Simulation summary

Within ωB97M-V//ωB97X-D3(BJ), the unimolecular decomposition TiCl2Br2⁻ → Br + TiCl2Br⁻ in vacuum (remark: not checked against measurements; unsure, as CCSD(T) disagrees) is found to have a dissociation energy at 0 K of 3.77 eV. C2HCl3⁺ → Cl⁺ + CCl2CH in the gas phase (parent molecule: trichloroethylene) was studied in ωB97M-V//ωB97X-D3(BJ) (remark: not checked against measurements), where its dissociation energy at 0 K equals 7.85 eV. Within ωB97M-V//ωB97X-D3(BJ), the unimolecular decomposition TiOF⁻ → O + TiF⁻ in vacuum (remark: not checked against measurements; a ground state's spin is unsure) is found to have a dissociation energy at 0 K of 7.04 eV. Within ωB97M-V//ωB97X-D3(BJ), the gas-phase dissociation TeO(OH)⁻ → TeO⁻ + OH (remark: not checked against measurements) is found to have a dissociation energy at 0 K of 2.68 eV. the gas-phase dissociation Rh(acac)2⁻ → Rh(acac)⁻ + acac (acac: acetylacetonato) was studied in ωB97M-V//ωB97X-D3(BJ) (remark: not checked against measurements; a ground state's spin is unsure; spin-contaminated), where its dissociation energy at 0 K equals 4.84 eV. Within ωB97M-V//ωB97X-D3(BJ), SnF(OH)2⁺ formation from gaseous SnF2(OH)2⁺ by neutral loss of F (remark: not checked against measurements) is found to have a dissociation energy at 0 K of 1.77 eV. Within ωB97M-V//ωB97X-D3(BJ), the gas-phase dissociation WCl5(PMe3)⁻ → WCl4(PMe3)⁻ + Cl (remark: not checked against measurements; far from the other functionals) is found to have a dissociation energy at 0 K of 3.70 eV. the unimolecular decomposition RhF2Cl⁻ → Cl + RhF2⁻ in vacuum was studied in ωB97M-V//ωB97X-D3(BJ) (remark: not checked against measurements; a ground state's spin is unsure), where its dissociation energy at 0 K equals 3.19 eV. Within ωB97M-V//ωB97X-D3(BJ), the gas-phase dissociation Ni(CO)3(PH3)⁺ → Ni(CO)3⁺ + PH3 (remark: not checked against measurements; far from the other functionals; the double hybrid and the other functionals disagree) is found to have a dissociation energy at 0 K of 1.20 eV. Within ωB97M-V//ωB97X-D3(BJ), the gas-phase dissociation AlH(NMe2)⁺ → Al(NMe2)⁺ + H (remark: not checked against measurements) is found to have a dissociation energy at 0 K of 2.80 eV. Within ωB97M-V//ωB97X-D3(BJ), the gas-phase reaction Ga(SiH3)⁻ → Ga + SiH3⁻ (remark: not checked against measurements) is found to have a dissociation energy at 0 K of 1.40 eV. the gas-phase dissociation HfCl(NMe2)⁺ → Hf(NMe2) + Cl⁺ was studied in ωB97M-V//ωB97X-D3(BJ) (remark: not checked against measurements), where its dissociation energy at 0 K equals 11.58 eV.